Li2La2Rh4B (space group I4/mmm) | r2SCAN meta-GGA | unscreened Drude plasma frequency ħω_p 3.97 eV | minimum unscreened plasma energy over polarizations 3.44 eV | ħω of the lowest plasmon 11.18 eV | solar absorptance α_s (opaque) 48 % | visible light transmission (VLT) through a 10 nm film 23 % | bandwidth of hyperbolic dispersion 0.00 eV
O8V2YYb (space group I-4m2, No. 119) | r2SCAN shifted to the HSE06 gap | ordinary-ray index of refraction at a wavelength of 589 nm 1.87 | refractive index n_c at 589 nm 2.02
Li5VO4 (space group P-1) | r2SCAN+U | formation enthalpy -2.18 eV per atom
ordered NaI0.2Br0.8 (space group I4/mmm, No. 139) | r2SCAN+rVV10 | convex hull distance ΔE_hull 14 meV/atom | cohesion energy 3.03 eV per atom | density ρ 3.43 g/cm3 | energy of formation including the spin-orbit interaction -1.715 eV per atom